Computed values

We ran HSE06+D3(BJ) on TaPdTe3S (P3m1) and found that its formation energy is -0.35 eV/atom. When HfZr2 (P-62m) is calculated with PET-OMat-S (machine-learned potential), the formation energy is 0.00 eV/atom.